Simulation summary

r²SCAN predicts that Ag2CdZrO4 (space group I-4, #82) has a mean electron mass of 0.47 electron masses.
DFT-LDA gives Ga2SSe2 (space group Cc, #9) a mean electron mass of 0.17 electron masses.
r2SCAN+D3(BJ) gives Bi3AsTe6 (space group R3m, #160) a mean electron mass of 0.16 electron masses.
r²SCAN predicts that Lu4S3O4 (space group Amm2, #38) has a mean electron mass of 0.33 electron masses.
r²SCAN gives TlSbF4 (space group C2, #5) a mean electron mass of 1.01 electron masses.
HSE gives CdGaAsSe (space group R3m) a mean electron mass of 0.06 electron masses.
LDA+U predicts that Cu3AlGa2S6 (space group C2/m, #12) (remark: doubtful) has a mean electron mass of 0.34 electron masses.
r²SCAN predicts that AuLiCuPSe4 (space group I-4) has a mean electron mass of 0.14 electron masses.
r²SCAN gives Na2TlBiIBr5 (space group P1) (remark: doubtful) a mean electron mass of 0.95 electron masses.
optPBE-vdW predicts that PbCd5Se6 (space group R3) has a mean electron mass of 0.19 electron masses.
r²SCAN predicts that MgNb2O6 (space group C2/m) (remark: doubtful) has a mean electron mass of 1.50 electron masses.
HISS predicts that CsCl3 (space group R-3m) has a mean electron mass of 0.90 electron masses.
TASK gives Y2S2Te (space group P-3m1, #164) a mean electron mass of 0.58 electron masses.
r2SCAN+D3(BJ)-ATM predicts that Te3SeO8 (space group C2) has a mean electron mass of 1.09 electron masses.
HSE predicts that B5N2P2As (space group Cm, #8) has a mean electron mass of 0.33 electron masses.
r2SCAN+D3(BJ) predicts that Y3Lu3WO12 (space group R3) (remark: doubtful) has a mean electron mass of 5.20 electron masses.